DFT results

DFT (PBEsol) gives TiRuRhAl intermetallic (F-43m) (-2.4% (110) biaxial strain) a V/N of 13.2 A^3/atom.
MACE-MPA-0 (machine-learned potential) gives Na2TaVS4 (sodium tantalum vanadium sulfide) (P-6m2) a V/N of 17.7 A^3/atom.